PBEsol with spin-orbit coupling gives the SnS-type SiTe monolayer (polar initial guess, then relaxed) (remark: not checked against measurements; another form is lower than the polar one) a valence band maximum relative to the vacuum above (at 0.74 of the way from Γ to X) of -3.573 eV and a conduction band minimum relative to the vacuum above (at 0.85 of the way from Γ to Y) of -3.417 eV.
r2SCAN+rVV10 predicts that an AbbA CbA-stacked antiparallel heterobilayer of MgCl<sub>2</sub> on GaS (stacking notation starts at the bottom, capitals mark anions, common in-plane lattice imposed on the layers) (remark: not checked against measurements) has a valence band maximum relative to the vacuum above (at 0.25 of the way from Γ to K) of -6.339 eV, a share of the valence band maximum on layer 1 from the bottom of 98 %, a share of the valence band maximum on layer 2 from the bottom of 2 %, a conduction band minimum relative to the vacuum above (at M) of -3.627 eV, a share of the conduction band minimum on layer 1 from the bottom of 100 % and a share of the conduction band minimum on layer 2 from the bottom of 0.00 %.